AuAg2Pd6Mg3 (C2/m, no. 12), +1.6% biaxial strain in the (001) plane; r²SCAN; first-shell Ag bond distance (max.) 2.969 Å; out-of-plane strain normal to (001) -1.185 %